DFT results

When SiGe (110) covered by LaN (100), coincidence cell 2 is calculated with r²SCAN+rVV10 with HSE06 band edges, the valence-band edge of the film above that of the substrate is -0.873 eV and the conduction-band edge of the film above that of the substrate is -1.24 eV.

When Ba2ZrO4 (110) covered by Si2N2O (100), coincidence cell 2 is calculated with r²SCAN+rVV10 with HSE06 band edges, the valence-band edge of the film above that of the substrate is -0.0553 eV and the conduction-band edge of the film above that of the substrate is 1.99 eV.

We ran r²SCAN+rVV10 with HSE06 band edges on Cu2ZnGeS4 (110) covered by Mg2Sn (110) and found that its valence-band edge of the film above that of the substrate is 1.28 eV and its conduction-band edge of the film above that of the substrate is -0.340 eV.

When Ge (100) covered by IrP3 (100) is calculated with r²SCAN+rVV10 with HSE06 band edges, the valence-band edge of the film above that of the substrate is 0.639 eV and the conduction-band edge of the film above that of the substrate is 0.664 eV.

When I-42m Cu2ZnGeS4(001) on Cmce Bi2TeO6(010) is calculated with r²SCAN+rVV10 with HSE06 band edges, the valence-band edge of the film above that of the substrate is 1.87 eV and the conduction-band edge of the film above that of the substrate is 0.561 eV.

We ran r²SCAN+rVV10 with HSE06 band edges on Zn3Mo2O9 (001) covered by HfSiO4 (110) and found that its valence-band edge of the film above that of the substrate is -1.07 eV and its conduction-band edge of the film above that of the substrate is 1.82 eV.

We ran r²SCAN+rVV10 with HSE06 band edges on I-42d CdGeAs2(101) on P63/mmc MoSe2(0001) and found that its valence-band edge of the film above that of the substrate is 0.534 eV and its conduction-band edge of the film above that of the substrate is -0.414 eV.

We ran r²SCAN+rVV10 with HSE06 band edges on LaRhO3 (100) covered by AlGaAs2 (112) [zincblende (110)], coincidence cell 3 and found that its valence-band edge of the film above that of the substrate is 1.02 eV and its conduction-band edge of the film above that of the substrate is 0.625 eV.

When GeSe (001) covered by YAlO3 (001) is calculated with r²SCAN+rVV10 with HSE06 band edges, the valence-band edge of the film above that of the substrate is -2.79 eV and the conduction-band edge of the film above that of the substrate is 3.24 eV.

When SnO2 (100) covered by PrScO3 (001) is calculated with r²SCAN+rVV10 with HSE06 band edges (remark: 4f levels left out), the valence-band edge of the film above that of the substrate is -0.174 eV and the conduction-band edge of the film above that of the substrate is 3.04 eV.

We ran r²SCAN+rVV10 with HSE06 band edges on SrS (100) covered by BaSe (100) and found that its valence-band edge of the film above that of the substrate is 0.338 eV and its conduction-band edge of the film above that of the substrate is -0.411 eV.

We ran r²SCAN+rVV10 with HSE06 band edges on F-43m ScPtSb(100) on I4/mmm Ca4Sb2O(001) and found that its valence-band edge of the film above that of the substrate is 1.39 eV and its conduction-band edge of the film above that of the substrate is 0.802 eV.

We ran r²SCAN+rVV10 with HSE06 band edges on BaSnO3 (110) covered by Ag2O3 (010) and found that its valence-band edge of the film above that of the substrate is 0.422 eV and its conduction-band edge of the film above that of the substrate is -0.462 eV.

We ran r²SCAN+rVV10 with HSE06 band edges on BaSe (100) covered by Zr3GeO8 (001), coincidence cell 2 and found that its valence-band edge of the film above that of the substrate is -2.98 eV and its conduction-band edge of the film above that of the substrate is 0.0682 eV.

When ZnGa2O4 (100) covered by CdSnAs2 (100) is calculated with r²SCAN+rVV10 with HSE06 band edges, the valence-band edge of the film above that of the substrate is 3.18 eV and the conduction-band edge of the film above that of the substrate is -1.05 eV.

When BP (110) covered by Zn2SnO4 (100) [spinel (110)] is calculated with r²SCAN+rVV10 with HSE06 band edges, the valence-band edge of the film above that of the substrate is -2.25 eV and the conduction-band edge of the film above that of the substrate is -1.39 eV.